{"compound": "La4SiSeS2", "space_group": "P2/m, No. 10", "method": "r2SCAN", "mean atomic volume [A^3/atom]": 27.7}